Within r2SCAN+rVV10, Rh(111) slab, initially bare, with I surface coverage of 4.0 atoms per square nanometre (lateral cell area of 0.75 nm²) (remark: from a provisional projection; r2SCAN+rVV10's magnetism here may be an artefact) is found to have an avg. ICOHP (Rh–Rh back bonds, intact), before modification, surface Rh binding 1 added I of -1.27 eV and a post-modification mean ICOHP of surviving Rh-Rh back bonds at surface Rh bonded to 1 added I of -1.22 eV.